DFT results

Calculations on As at the P position in Cu3PS4 (I-42m, no. 121) (sublattice concentration 1/4) with RS-DDH yield a computed largest spacing between adjacent energy levels near the Fermi level of 1.273 eV and a computed energy of the lowest unoccupied state relative to the highest occupied state of 1.273 eV.

With r2SCAN+D3(BJ)-ATM, we obtain for F at the O position (site 2 of 2) in TiSn2O6 (P42/mnm, no. 136) (sublattice concentration 1/24) a computed largest spacing between adjacent energy levels near the Fermi level of 2.267 eV and a computed energy of the lowest unoccupied state relative to the highest occupied state of 0.000 eV.

Calculations on S substituting for As in Rb2SrCaAs2 (P-4m2) (1 in 8) with AM05 yield a computed largest spacing between adjacent energy levels near the Fermi level of 0.786 eV and a computed energy of the lowest unoccupied state relative to the highest occupied state of 0.000 eV.

Calculations on Pb at the Cu position in stannite-type Cu2ZnGeTe4 (sublattice concentration 1/8) with HSE06 yield a computed largest spacing between adjacent energy levels near the Fermi level of 0.306 eV and a computed energy of the lowest unoccupied state relative to the highest occupied state of 0.000 eV.

Calculations on a neutral Sb-on-As antisite defect (site 6 of 6) in Ga5Al2As6Sb (Cm, no. 8) (42-atom simulation cell) with r²SCAN yield a computed largest spacing between adjacent energy levels near the Fermi level of 0.336 eV and a computed energy of the lowest unoccupied state relative to the highest occupied state of 0.336 eV.

With GGA-PBEsol, we obtain for a neutral O vacancy (site 1 of 2) in Ac2ZnMnO6 (C2/m) (30-atom cell) (remark: doubtful) a computed largest spacing between adjacent energy levels near the Fermi level of 0.391 eV.

With DD-r2SCANH, we obtain for a neutral vacant Fe site in clinopyroxene NaFeGe2O6 (40-atom simulation cell) (remark: not the ground state; doubtful) a computed largest spacing between adjacent energy levels near the Fermi level of 1.547 eV.

With HISS, we obtain for Rb2CuVS4 (Fddd) a computed largest spacing between adjacent energy levels near the Fermi level of 2.778 eV and a computed energy of the lowest unoccupied state relative to the highest occupied state of 2.778 eV.